DFT results

| compound | space group | case | theory | result |
|---|---|---|---|---|
| HfTe | P-6m2 | - | PBEsol | net spin moment 0.00 Bohr magnetons per atom |
| NaMgBrCl2 | Pnma, no. 62 | temperature: 300, mass of: Br, mass: 35.5 | Boltzmann equation in r2SCAN, with Br's mass set to 35.5 | orientation-averaged phonon thermal conductivity at 300 K from the Boltzmann transport equation using r²SCAN and a modified mass for one element 1.42 W/m-K; maximum directional κL at 300 K from the r2SCAN phonon Boltzmann transport equation with one element's mass modified 1.53 W/m-K; smallest principal component of the lattice thermal conductivity tensor at 300 K from the Boltzmann transport equation with r²SCAN and a modified mass for one element 1.34 W/m-K; κ_lat anisotropy ratio (max/min) at 300 K from the r2SCAN phonon BTE with mass substitution on a single element 1.14; κ_lat (avg., isotopically pure, 300 K, r2SCAN-BTE, mass of one element modified) 1.43 W/m-K; mean relative phonon linewidth at 300 K (BTE, r2SCAN, one element's mass changed) 5.00 % |